Simulation summary

When the (11-20) surface plane of Ga2S3 (R-3, no. 148) (thickness t = 6.2 Å) is calculated with PBE (remark: doubtful: the cells may differ in a second way, such as a distortion that only some of them made, so their differences needn't come from the stated change), the surface energy is -0.07 J/m2.

We ran MACE-MPA-0 (machine-learned potential) on a neutral Li interstitial in hexagonal LaCl3 (P63/m) (24-atom cell, La-rich) and found that its formation energy is -0.85 eV.

When the (11-20) surface plane of WMoN2 (P63/mmc, no. 194) (thickness t = 5.7 Å) is calculated with PBE, the surface energy is 2.31 J/m2.

When α-quartz SiO2 (P3221) is calculated with PBEsol, the lattice constant a is 4.958 Å, the lattice constant c is 5.453 Å, the density is 2.578 g/cm³, the mean distance to the nearest neighbour is 1.621 Å and the shortest distance between two atoms is 1.621 Å. Experiment gives it a = 4.914, c = 5.405 Å (α-quartz) and a density of 2.66 g/cm³ (quartz (low), X-ray density).